- Mg-Mo co-doped h-BN-like GaN (6.25% Mg, 2.08% Mo of cation sites), constrained to be planar, fully relaxed Ga44Mg3MoN48 supercell, one special quasi-random structure: r2SCAN+rVV10 effective CN of N 3.6, average bond length lav of N 1.950 Å
- Be-Zr co-doped h-BN-like GaN (8.33% Be, 8.33% Zr of cation sites), constrained to be planar, fully relaxed Ga40Be4Zr4N48 supercell, one special quasi-random structure: r2SCAN+rVV10 effective CN of N 3.4, average bond length lav of N 1.924 Å
- Mg+Ge co-substituted AlN in the zinc blende structure (cation site fractions: Mg 4.17%, Ge 4.17%), fully relaxed Al44Mg2Ge2N48 supercell, one special quasi-random structure: r2SCAN+rVV10 effective CN of N 4.0, average bond length lav of N 1.893 Å
- layered hexagonal (held flat) GaN with Be on 12.5% of the cation sites and Ge on 12.5% of the cation sites, stress-free, one quasi-random Ga36Be6Ge6N48 cell: r2SCAN+rVV10 effective CN of N 3.3, average bond length lav of N 1.881 Å
- Be+Ti co-substituted GaN in the zinc blende structure (cation site fractions: Be 8.33%, Ti 8.33%), fully relaxed Ga40Be4Ti4N48 supercell, one special quasi-random structure: r2SCAN+rVV10 effective CN of N 4.0, average bond length lav of N 1.928 Å
- layered hexagonal (held flat) AlN with Zn on 12.5% of the cation sites and W on 4.17% of the cation sites, stress-free, one quasi-random Al40Zn6W2N48 cell: r2SCAN+rVV10 effective CN of N 4.4, average bond length lav of N 1.951 Å
- layered hexagonal (held flat) AlN with Sr on 8.33% of the cation sites and Zr on 8.33% of the cation sites, stress-free, one quasi-random Al40Sr4Zr4N48 cell: r2SCAN+rVV10 effective CN of N 4.0, average bond length lav of N 1.969 Å
- zinc blende AlN with Li on 8.33% of the cation sites and Si on 16.7% of the cation sites, stress-free, one quasi-random Al36Si8Li4N48 cell: r2SCAN+rVV10 effective CN of N 3.7, average bond length lav of N 1.859 Å
- Li+Ta co-substituted AlN in the zinc blende structure (cation site fractions: Li 16.7%, Ta 16.7%), fully relaxed Al32Li8Ta8N48 supercell, one special quasi-random structure: r2SCAN+rVV10 effective CN of N 3.8, average bond length lav of N 1.918 Å